Computed values

* monoclinic HfO2 [P21/c], Rh on Hf's site, charge -2, spin 1/2, about C1 symmetry, nucleus: Hf with 7 O at 1.98 to 2.25 Å, 3.25 Å from the atom with the most spin: PBEsol on HSE06 geometries atomic spin population (Voronoi partitioning) 0.002 electrons
* rutile (TiO2), substitutional Mo impurity at the Ti site (MoTi), charge 0, spin 1, about C2h symmetry, nucleus: Mo with 6 O at 1.97 to 2.05 Å, part of the defect and with the most spin: PBEsol on HSE06 geometries atomic spin population (Voronoi partitioning) 1.189 electrons
* Si, Au–Cr defect pair (Au(Si)–Cr(i)), charge +1, spin 1, about C3v symmetry, nucleus: Si with 4 Si at 2.34 to 2.41 Å and 1 Cr at 2.50 Å, 2.5 Å from the atom with the most spin, mean of 3 alike: PBEsol on HSE06 geometries (remark: may be spin-contaminated) atomic spin population (Voronoi partitioning) 0.059 electrons
* β-Si3N4, Al–Si defect pair (AlSi–SiN), charge +1, spin 1/2, on the N site with 3 Si at a mean 1.73 Å, about C1 symmetry, nucleus: N with 2 Si at 1.68 to 1.71 Å and 1 Al at 1.79 Å, 2.67 Å from the atom with the most spin: r2SCAN on HSE06 geometries (remark: this charge is never the stable one) atomic spin population (Voronoi partitioning) 0.101 electrons
* zinc-blende GaAs [F-43m], Si on As's site next to Si on As's site, charge -1, spin 1/2, about C2v symmetry, nucleus: Ga with 1 Si at 2.38 Å and 3 As at 2.46 to 2.48 Å, 2.38 Å from the atom with the most spin, mean of 4 alike: r2SCAN on HSE06 geometries (remark: probably depends on the cell's size) atomic spin population (Voronoi partitioning) -0.001 electrons
* 4H-SiC, substitutional Ta impurity at the Si site (TaSi), 4H polytype, charge 0, spin 1/2, on the quasi-cubic site of Si, about C1 symmetry, nucleus: Si with 4 C at 1.87 to 1.90 Å, 3.21 Å from the atom with the most spin: r2SCAN on HSE06 geometries (remark: not fully relaxed) atomic spin population (Voronoi partitioning) 0.024 electrons
* zircon (ZrSiO4), P–P defect pair (PSi–PSi), charge +1, spin 1/2, about Cs symmetry, nucleus: O with 1 Si at 1.61 Å and 2 Zr at 2.19 to 2.21 Å, 2.21 Å from the atom with the most spin, mean of 2 alike: r2SCAN on HSE06 geometries (remark: this charge is never the stable one) atomic spin population (Voronoi partitioning) 0.035 electrons
* alpha-Al2O3 [R-3c], interstitial Ru, charge +3, spin 1/2, about C1 symmetry, nucleus: Al with 6 O at 1.85 to 1.99 Å, 3.37 Å from the atom with the most spin, the higher in isotropic coupling's size of 2 such: PBEsol on HSE06 geometries atomic spin population (Voronoi partitioning) 0.005 electrons